compound & space group & theory & high-frequency dielectric constant & ionic part of the relative permittivity & optical index n & birefringence & reflectance R (hν < E$_{g}$) & optical polarizability [Å³ per formula unit] \\
\hline
Al$_{9}$CrO$_{12}$(BO$_{3}$)$_{2}$ & P1 & r²SCAN+U and HSE06 & 2.65 & 3.72 & 1.63 & 0.038 & 0.057 & 28.1 \\